Calculated properties

Task: estimate the DFT-r2SCAN result for In4AsSe [P-3m1].
Answer: crystal density 6.44 g/cm^3, E_hull (compound itself excluded from the hull) 60 meV per atom, cohesion energy 2.80 eV per atom and DOS at the Fermi level 0.26 per eV per atom